First-principles data

| crystal | space group | theory | remark | formation energy [eV per atom] |
|---|---|---|---|---|
| In1 Sb3 Se2 Te4 | R3m, no. 160 | r2SCAN+rVV10+SOC | doubtful: it includes the strain energy of another functional's geometry | -0.3 |
| Cd2PbZnSe4 | I-42m | WC | - | -0.5 |